Computed values

| formula | space group | system | method | remark | result |
|---|---|---|---|---|---|
| alpha-Al2O3 | R-3c | C on O's site next to a vacancy of O, net spin 1 μB at charge +1 and 0 μB at charge 0, in a metastable form at charge +1 | HISS | such values missed their lab check | luminescence band width at 0 K for capture of an electron by the defect with charge +1 0.72 eV; emission linewidth at 0 K for hole capture by the 0 charge state 0.75 eV |
| monoclinic hafnia | - | Ba_{Hf}-Ta_{Hf}, spin-polarized, total moment 0 μB at charge state -1 and 1 μB at charge state -2 | HSE06 hybrid DFT | the host also self-traps holes; such values missed their lab check | emission linewidth at 0 K for hole capture by the -2 charge state 0.50 eV |
| cubic yttria | - | V_{Y}, Y site surrounded by 6 O atoms averaging 2.28 Å away, m_tot(q = -2) = 1 μB, m_tot(q = -3) = 0 μB | DD-r2SCAN | one charge is never the lowest (negative U); such values missed their lab check | luminescence band width at 0 K for capture of an electron by the defect with charge -2 0.58 eV |
| wurtzite AlN | P63mc | Y on Al's site, net spin 1 μB at charge +1 and 0 μB at charge 0 | DD-r2SCAN | such values missed their lab check | luminescence band width at 0 K for capture of an electron by the defect with charge +1 0.53 eV |